First-principles data

AuCs2I [R-3m] was studied in r²SCAN, where its lowest optical phonon at the zone centre (negative if imaginary) equals 40.06 cm⁻¹.
Within GGA-PBEsol, Cu8Ru [I4/mmm] (at 12 GPa) (remark: without LO-TO splitting) is found to have a highest zone-center phonon frequency of 272 cm⁻¹.